MgHgO2 [R-3m]
functional: DD-RSH-CAM
calculated smallest direct gap: 4.846 eV

BeZnGe2P2As2 [P1]
functional: mTASK
calculated smallest direct gap: 2.099 eV